Computed values

EuMg₂Pd [Cmcm] / PBE / bulk modulus B0 43 GPa
Hg₃(AsO₄)I [Cc] / HSE06+D3 / calculated E_gap 2.54 eV
HfMo₂ [P6₃/mmc] / PBE / G 63 GPa / E-modulus 171 GPa
CaSn₂F₆ [Pnnm] / PBE / theoretical density 2.81 g/cm³ / energy relative to competing phases 22 meV per atom / cohesive energy Ec 4.48 eV/atom
LiGeCl3 [R3c] / rev-vdW-DF2 / average volume per atom 23.6 A^3/atom
CaVHO₂ [P4/mmm] / r2SCAN / average volume per atom 10.5 A^3/atom
Ni₉O₈Cl₂ [R-3m] / r2SCAN / formation energy from the elements -1.08 eV/atom
YMn₄Au₃ [P4/mmm] / r2SCAN / highest magnetic moment on any atom 4.06 Bohr magnetons / volume magnetization μ0M 0.00 T / magnitude of the spin polarization at the Fermi level 0.0 % / lowest energy among non-FM spin configurations, referenced to FM -322 meV per magnetic atom